Calculated properties

When Ca2LaAu2 (space group P4/mbm) is calculated with DFT-PBEsol, the average volume per atom is 26.9 Å³/atom.
When NbNi$_{2}$Si$_{2}$ (space group I4/mmm, tetragonal) is calculated with DFT-PBEsol, the B$_{0}$ is 209 GPa.